[PBEsol] Rb2MnFeC6N6 (Fm-3m), on the lattice of Cs2MnFeC6N6: B_0 = 87 GPa
[PBEsol] Ta3Nb4 (I4/mmm): B_0 = 193 GPa